crystal	method	nearest-neighbor Cu distance at the lowest-energy site [Å]	adatom height at the lowest-energy site, relative to the outermost atom of the clean surface [Å]	Bader charge at the preferred adsorption site [e]	absolute value of the Hirshfeld-projected spin moment on the adatom, most stable site [Bohr magnetons]	E_hcp − E_fcc [eV]
a single Au adatom on Cu(111) under 3% of biaxial tension	r2SCAN+rVV10	2.50	1.95	-0.36	0.00	0.024